Simulation summary

With r²SCAN+rVV10, we obtain for the Ti₄CoSn(101) surface (P4/mcc) (4.0 Å thick layer) a surface energy per unit area of 1.8 J/m2.

With DFT-r2SCAN, we obtain for the BaSrZnP₂(100) surface (Cmc2₁) (8.5 Å thick layer) a calculated smallest direct gap of 1.037 eV.

With N12-SX, we obtain for the cadmium(II) sulfide(11-20) surface (R3m) (6.2 Å thick layer) a calculated smallest direct gap of 2.995 eV. Measurements on bulk CdS (P63mc) find a band gap of 2.4 eV (bulk).

Calculations on the (110) surface of Sc4Ni5Zn (P4/mmm) (8.8 Å film) with DFT-HSE06 yield an electron work function of 3.7 eV.